aqueous [Ti(C4H3O6)(OH)2(H2O)]⁻ ion, distorted octahedral, singlet, ligand bound by 1 alcohol O and 2 carboxyl O, protonated at alcohol O; ligand, in any protonation state: L-tartrate; B3LYP-D4/C-PCM with no outer waters; bond length from Ti to the ligand's alcohol O: 1.863 Å; smallest bond length r(Ti–O) to a ligand carboxyl group: 2.104 Å; longest bonded Ti–O(carboxy) distance: 2.120 Å; shortest Ti–O(hydroxide) distance: 1.837 Å; longest Ti–OH bond length: 1.842 Å; Ti–O distance to the aqua ligand: 2.154 Å